First-principles data

formula & system & method & remark & result \\
\hline
SiBr₃N(CH₃)₂ adspecies on the Si termination of TaSi₂(101̄2) & - & rev-vdW-DF2 & - & zero-point energy change on adsorption 0.02 eV; net Bader charge on the adsorbate 0.01 e; work function change on adsorption (one adsorbate per 1.53 nm²) -0.35 eV; highest harmonic wavenumber of the adsorbate 3031 cm-1 \\
SiH₂I₂ adsorbed on the Cu(111) surface & - & rev-vdW-DF2 & an adsorbate has partly split; some starts fell apart, so it may be short-lived & zero-point energy change on adsorption -0.02 eV; net Bader charge on the adsorbate -0.27 e; work function change on adsorption (one adsorbate per 0.9 nm²) -0.36 eV; highest harmonic wavenumber of the adsorbate 2125 cm-1 \\
SiBr₄* on the Si-terminated hexagonal MoSi₂(101̄1) surface & - & rev-vdW-DF2 & - & zero-point energy change on adsorption 0.02 eV; net Bader charge on the adsorbate -0.02 e; work function change on adsorption (one adsorbate per 1.07 nm²) -0.19 eV; highest harmonic wavenumber of the adsorbate 473 cm-1 \\
CO on the Si-terminated (111) surface of C54-phase TiSi₂ & - & rev-vdW-DF2 & - & zero-point energy change on adsorption 0.07 eV; net Bader charge on the adsorbate -0.44 e; work function change on adsorption (one adsorbate per 1.36 nm²) 0.15 eV; highest harmonic wavenumber of the adsorbate 1894 cm-1 \\
TiBr₃/γ-TiAl(110) (Al-terminated) & - & rev-vdW-DF2 & - & zero-point energy change on adsorption 0.02 eV; net Bader charge on the adsorbate -0.94 e; work function change on adsorption (one adsorbate per 1.37 nm²) 0.32 eV; highest harmonic wavenumber of the adsorbate 273 cm-1 \\
SiCl3CH3 adsorbed on Si-terminated tetragonal WSi2(112) & - & rev-vdW-DF2 & - & zero-point energy change on adsorption 0.01 eV; net Bader charge on the adsorbate -0.03 e; work function change on adsorption (one adsorbate per 1.24 nm²) 0.02 eV; highest harmonic wavenumber of the adsorbate 3033 cm-1 \\
cyclo[C(C(CH₂)(CH₃))CHCHC(CH₃)CHCH]/Ru(101̄1) adsorption system & - & rev-vdW-DF2 & - & zero-point energy change on adsorption -0.07 eV; net Bader charge on the adsorbate -0.61 e; work function change on adsorption (one adsorbate per 1.59 nm²) -0.87 eV; highest harmonic wavenumber of the adsorbate 3062 cm-1 \\
CH₃NC(CH₃)NCH₂ adsorbed on the Rh(111) surface & - & rev-vdW-DF2 & - & zero-point energy change on adsorption 0.05 eV; net Bader charge on the adsorbate -0.32 e; work function change on adsorption (one adsorbate per 1.01 nm²) -1.44 eV; highest harmonic wavenumber of the adsorbate 3066 cm-1 \\
cyclo[CH(SiCl3)CHCHCHCH] adsorbed on Sc/Si-terminated ScSi(010) (axes c < a < b) & - & rev-vdW-DF2 & some starts fell apart, so it may be short-lived & zero-point energy change on adsorption -0.11 eV; net Bader charge on the adsorbate -1.19 e; work function change on adsorption (one adsorbate per 1.16 nm²) 0.30 eV; highest harmonic wavenumber of the adsorbate 3141 cm-1 \\
SiCl₃CH₃ adsorbed on Ru/Si-terminated CsCl-type RuSi(110) & - & rev-vdW-DF2 & - & zero-point energy change on adsorption 0.01 eV; net Bader charge on the adsorbate 0.00 e; work function change on adsorption (one adsorbate per 0.97 nm²) -0.80 eV; highest harmonic wavenumber of the adsorbate 3034 cm-1 \\
Al(acac)Cl2 adsorbed on Al-terminated θ-CuAl2(001) & acac: acetylacetonate & rev-vdW-DF2 & an adsorbate has partly split & zero-point energy change on adsorption -0.04 eV; net Bader charge on the adsorbate -2.23 e; work function change on adsorption (one adsorbate per 1.83 nm²) 0.31 eV; highest harmonic wavenumber of the adsorbate 3060 cm-1 \\
SiBr₂I₂ adsorbate on the Si termination of TiSi(210) (axis convention b < c < a) & - & rev-vdW-DF2 & an adsorbate has partly split; some starts fell apart, so it may be short-lived & zero-point energy change on adsorption -0.01 eV; net Bader charge on the adsorbate -0.94 e; work function change on adsorption (one adsorbate per 0.97 nm²) 0.38 eV; highest harmonic wavenumber of the adsorbate 389 cm-1 \\